Calculated properties

We ran HSE06 on Co2Ni3Pt5Cu6 in #1 (ordering with P1 symmetry, 47% of pairs unlike) (remark: doubtful: it includes the strain energy of another functional's geometry) and found that its energy relative to the P1 order with 59% unlike pairs is 32.72 meV/atom.